Computed values

| Formula | Case | Method | Remark | Harmonic wavenumber [cm-1] |
|---|---|---|---|---|
| α-cristobalite SiO2(101) with a single-silanol density of 4.9 nm⁻² | band of the Hf-O stretch of OH bonded to Hf (mixed with the bend of OH bonded to Hf; the 2nd highest in wavenumber of 3 such; one mode per cell) at the reacting site after the step O-HfCl(OH)2* + H2O → O-Hf(OH)3* + HCl (earlier: HfCl4 binds at O-H and loses Cl as HCl, then H2O replaces the grafted group's Cl with OH, releasing HCl (twice)), cell covering 1.6 square nanometres | PBEsol | such values missed their lab check in r2SCAN+rVV10; the product may have lower forms | 618 |
| β-phase Si3N4 (0001) surface with areal densities of 6.0 NH2/nm² and 6.0 NH/nm² | band of the scissor of CH2 bonded to C and N (mixed with the antisymmetric deformation of CH3 bonded to C; the lower in wavenumber of 2 such; one mode per cell) at the reacting site before the step N-Hf(NH2)(NEtMe)2* + NH3 → N-Hf(NH2)2(NEtMe)* + HNEtMe (earlier: Hf(NEtMe)4 binds at N-H and loses NEtMe as HNEtMe, then NH3 replaces the grafted group's NEtMe with NH2, releasing HNEtMe), cell covering 1.5 square nanometres | rev-vdW-DF2 | such values missed their lab check in r2SCAN+rVV10 | 1419 |